DFT results

## SrSc2HfO6 (space group P-3m1)
LDA results
lowest optical phonon at the zone centre (negative if imaginary): 59.08 cm⁻¹

## Y3Au3Ag3Al2Ga (space group Imm2), uniaxial strain ε = +3.6% along [001]
r²SCAN results
lowest optical phonon at the zone centre (negative if imaginary): 11.73 cm⁻¹

## Mg2ZnO3 (space group P-3m1)
PBEsol results
lowest optical phonon at the zone centre (negative if imaginary): 142.7 cm⁻¹
lattice thermal conductivity across the c axis at 300 K: 13.10 W/(m K)
mean lattice thermal conductivity at 300 K with a single isotope of each element: 11.93 W/(m K)

## MgCaO2 (space group R-3m), at the lattice parameters of MgCdO2
PBEsol results
lowest optical phonon at the zone centre (negative if imaginary): 216.8 cm⁻¹
mean electronic relative permittivity: 3.680
long-wavelength refractive index (mean over directions): 1.918
birefringence (extraordinary less ordinary index): 0.004